{"formula": "Al₂Bi₂Fe₂O₉", "sg": "Pbam", "xc": "r2SCAN+U shifted to the HSE06 gap", "direct absorption onset at α = 1 μm⁻¹ [eV]": 3.81, "calculated absorption edge offset above Eg [eV]": 0.09, "direct absorption onset at α = 10 μm⁻¹ [eV]": 4.24, "direct-transition absorption coefficient α(589 nm) [per μm]": 0.00, "maximum theoretical PV efficiency for a 0.5-micrometer-thick absorber (direct absorption only) [%]": 0.2}
{"formula": "C₁₈H₂₀CoN₄O₆", "sg": "P1̄", "xc": "r2SCAN+rVV10", "volume per atom [Å^3/atom]": 8.9}
{"formula": "Br₅CoK₂", "sg": "I4mm", "xc": "r2SCAN+U+rVV10 shifted to the HSE06 gap", "n∞": 3.14, "high-frequency dielectric constant": 9.86, "refractive index at 589 nm": 1.04, "long-wavelength Δn": 1.456, "birefringence Δn at 589 nm": 0.862, "direct absorption onset at α = 1 μm⁻¹ [eV]": 0.63}
{"formula": "SiW₂", "sg": "I4/mcm", "xc": "r2SCAN meta-GGA", "imaginary part of the interband dielectric function at 3 eV": 15, "imaginary part of the interband dielectric function at 5 eV": 12}
{"formula": "C₁₁H₅F₄NO", "sg": "P1̄", "xc": "r2SCAN+rVV10", "elastic constant C44 [GPa]": 16.9, "elastic constant C55 [GPa]": 6.9, "elastic constant C66 [GPa]": 9.5, "elastic constant C14 [GPa]": -0.9, "elastic constant C15 [GPa]": 3.3, "elastic constant C16 [GPa]": 1.3}
{"formula": "C6H5Br3Se", "sg": "C2/c", "xc": "r2SCAN+rVV10", "calculated smallest direct band-gap energy Eg,dir [eV]": 1.90}
{"formula": "La2PdCu6Al3", "sg": "P2/m", "xc": "r2SCAN meta-GGA", "imaginary part of the interband dielectric function at 0.5 eV": 113, "imaginary part of the interband dielectric function at 0.75 eV": 55, "imaginary part of the interband dielectric function at 1 eV": 37, "imaginary part of the interband dielectric function at 1.25 eV": 25, "imaginary part of the interband dielectric function at 1.5 eV": 17, "imaginary part of the interband dielectric function at 2 eV": 11}
{"formula": "Hf₂MgPt₃", "sg": "Imma", "xc": "r2SCAN meta-GGA", "volume per atom [Å^3/atom]": 17.9}
{"formula": "SrMg2Sb2", "sg": "P-3m1", "xc": "r2SCAN+SOC", "energy separation between the VBM and the split-off band [eV]": 0.65, "spin-splitting energy ΔE (VB) [meV]": 0.00, "valence-band spin-splitting coefficient α [eV Å]": 0.00, "conduction-band spin splitting Δc [meV]": 0.00, "linear spin-splitting coefficient of the conduction band [eV Å]": 0.00}
{"formula": "AgGe₂In₃La₃", "sg": "P6̄2m", "xc": "r2SCAN meta-GGA", "C_abs/V of a small sphere in water (400–700 nm) [μm²/μm³]": 13, "C_abs/V of a small sphere in water (700–1350 nm) [μm²/μm³]": 4.3}
{"formula": "orthorhombic Ca₂Si", "xc": "r2SCAN meta-GGA", "elastic constant C11 [GPa]": 55.5, "elastic constant C12 [GPa]": 23.1, "elastic constant C13 [GPa]": 20.1, "elastic constant C22 [GPa]": 76.8, "elastic constant C23 [GPa]": 32.6, "elastic constant C33 [GPa]": 75.1}
{"formula": "KZnBr3·2H2O", "sg": "P21/c", "xc": "r2SCAN meta-GGA", "mean Bader atomic volume of potassium [Å³]": 21.5, "mean Bader atomic volume of zinc [Å³]": 13.3, "mean Bader atomic volume of oxygen [Å³]": 17.6, "mean Bader atomic volume of hydrogen [Å³]": 2.4, "mean Bader atomic volume of bromine [Å³]": 41.6}